Formula & Space group & System & Functional & Remark & Result \\
\hline
beta-Ga2O3 & C2/m & S on O's site next to Zn on Ga's site, charge +1, on the O site with 3 Ga at 1.84 to 1.94 Å and the Ga site with 6 O at 1.94 to 2.07 Å, atom: S with 1 O at 1.71 Å, 2 Ga at 2.24 to 2.38 Å and 1 Zn at 2.65 Å, part of the defect & r2SCAN & - & S Bader charge q (ground state) -0.06 e \\
TaSi2 & #180 & S at a vacancy trap on the Ta sublattice, 5 Si and 1 Ta around the sulfur atom & r2SCAN & - & S Bader charge -1.40 e; sulfur atomic volume V from Bader partitioning 17.4 Å^3 \\
hydroxylated w-ZnO(10-10), 3.0 OH_t + 3.0 OH_b + 3.0 H2O per nm² & - & S atom (in C2H5S; bonded to C, and to Zn of the surface; accepting 2 H bonds from O) of reacted EtSH (split into C2H5S (on Zn) and H2O (with OH from the slab, with no bond to the surface)), coverage = 0.75/nm2 & r2SCAN on r2SCAN+rVV10 geometries & other products may be lower & ground-state QTAIM charge of S -0.55 e; q_Bader(S) with the core hole (hole charge included) -0.32 e; number of electrons gained by the adsorbate on core-hole formation from Bader analysis, which overestimates the charge transfer 0.35 \\